First-principles data

## a single Pt adatom on Si(100)-(2×1), with one H on each dimer atom, including any reaction with the surface
HSE06+D3(BJ)//r2SCAN+rVV10 results
remark: the same calculation in r2SCAN+rVV10 missed its lab check; it reacts with the surface, and a lower structure may well be missing
binding energy relative to the free atom (positive = bound): 4.69 eV